Computed values

compound  space group  case  functional  cubic anharmonic force as a percentage of the harmonic force at classical thermal displacements  percentage share of four-phonon interactions in the scattering of heat-conducting phonons  percentage of κ_lat carried by phonon coherences
Ba6AsP3  R3, rhombohedral  at a temperature of 600 K  r²SCAN+rVV10  30  10  27
CsTbS2  R-3m, rhombohedral  at a temperature of 300 K  r²SCAN+rVV10  21  13  2
CsTe2O6  R-3m  at 600 K  r²SCAN  22  20  36
In4Se3S2  C2/m, monoclinic  at a temperature of 300 K  r²SCAN+rVV10  24  10  10